Formula  Symmetry  Case  Functional  Specific surface energy [J m-2]
CuAl2-type dichromium boride(101)  -  NM calculation  DFT (r2SCAN)  3.67
strontium calcium oxide (SrCa3O4)  No. 221  (100)-oriented surface  DFT (r2SCAN)  0.68
lithium silver gallium fluoride (LiAgGaF5)  No. 15  (10-2)-oriented surface  DFT (r2SCAN)  0.43
rubidium sodium yttrium iodide (RbNa2YI6)  No. 146  (0001)-oriented surface  r2SCAN+rVV10  0.14
beta-bismuth monoiodide(20-1)  -  -  r2SCAN+rVV10  0.18
trisodium oxybromide(100)  No. 221  -  DFT (r2SCAN)  0.40
scandium aluminum selenide (ScAlSe3)  No. 40  (010)-oriented surface  r2SCAN+rVV10  0.08
2H-lead iodide(10-13)  No. 164  -  r2SCAN+rVV10  0.21
Rb2Au5In3  C2/m  (112) surface  DFT (r2SCAN)  0.45
hafnium tungsten nitride (HfWN2)  No. 123  (110)-oriented surface  DFT (r2SCAN)  1.10
BaAl2O(BO3)2(0001)  No. 155  -  DFT (r2SCAN)  0.77
silver copper selenide (AgCuSe2)  No. 12  (100)-oriented surface  r2SCAN+rVV10  0.41
Ba2CaSbO5F  I4mm  (110) surface  DFT (r2SCAN)  1.20
Ag3Mg4F12  Im-3  (301) surface  DFT (r2SCAN)  0.68
silver bismuth sulfide (AgBi5S8)  No. 12  (10-1)-oriented surface  DFT (r2SCAN)  0.33
Rh-Au compound RhAu8  No. 139  (301)-oriented surface  DFT (r2SCAN)  0.99